First-principles data

Within rev-vdW-DF2, the reaction MoI4* + Si* → MoI3* + SiI* on Si-terminated hexagonal MoSi2(10-11) (remark: the surface itself rearranges; a lower path, on which other bonds change too, may exist) is found to have a Mo-I separation at the saddle point for the dissociating bond of 3.62 Å, a transition-state I–Si distance for the bond being formed of 3.12 Å, a modulus of the imaginary harmonic frequency of the transition structure on a rigid slab of 56 cm-1, a Bader charge on the adsorbate in the transition state (net) of -0.70 e and a ZPE correction to the forward barrier of -0.01 eV.

Within rev-vdW-DF2, MoI(ads) → Mo(ads) + I(ads) on O-covered Mo(110) (8.0 O atoms/nm²) (periodic surface cell of 1.12 square nanometres) (remark: the barrier may be too high, as the path starts above the reactants' lowest state; the layer rearranges into a higher form than its reference, and a lower one may exist) is found to have a Mo-I separation at the saddle point for the dissociating bond of 3.91 Å, a modulus of the imaginary harmonic frequency of the transition structure on a rigid slab of 33 cm-1, a Bader charge on the adsorbate in the transition state (net) of -0.30 e and a ZPE correction to the forward barrier of -0.01 eV.

Within rev-vdW-DF2, the reaction MoI4* + Si* → MoI3* + SiI* on Si-terminated Mo5Si3(110) is found to have a Mo-I separation at the saddle point for the dissociating bond of 3.89 Å, a transition-state I–Si distance for the bond being formed of 2.73 Å, a modulus of the imaginary harmonic frequency of the transition structure on a rigid slab of 58 cm-1, a Bader charge on the adsorbate in the transition state (net) of -0.53 e and a ZPE correction to the forward barrier of -0.01 eV.

Within rev-vdW-DF2, the reaction MoNI3* → MoNI2* + I* on Mo/N-terminated β-Mo2N(001) (remark: the program warned about an electronic state) is found to have a Mo-I separation at the saddle point for the dissociating bond of 3.31 Å, a modulus of the imaginary harmonic frequency of the transition structure on a rigid slab of 45 cm-1, a Bader charge on the adsorbate in the transition state (net) of -1.52 e and a ZPE correction to the forward barrier of -0.01 eV.